Computed values

Compound, Symmetry, Case, Theory, Strain energy [meV per atom], "Average in-plane normal stress (+ tensile, − compressive) [GPa]"
Ga3Al2N4P, "R3m, no. 160", "(10-10) biaxial strain, ε = -0.5%", HSE12, 0.613, -1.723
Ag2HgGeTe4, "I-4, no. 82", "(001) biaxial strain, ε∥ = +1.5%, ε⊥ = 0", SG4, 3.942, 1.362